{"formula": "IrNi3Ge2Si2", "sg": "Pm", "xc": "DFT-PBE", "Ir–neighbour distance averaged over the 10 closest atoms [angstrom]": 2.608}